Computed values

With PBEsol, we obtain for monoclinic K2Cd2STeSe in Cm, No. 8 ((001)-plane biaxial strain: -0.75%) an energy relative to the unstrained cell of 0.485 meV/atom and a mean in-plane stress, positive in tension of -0.248 GPa.
With PET-OMAD-S (machine-learned potential), we obtain for cubic Ba2HfNbO6 in Fm-3m, No. 225 ((111)-plane biaxial strain: +2%) an energy relative to the unstrained cell of 10.02 meV/atom and a mean in-plane stress, positive in tension of 5.642 GPa.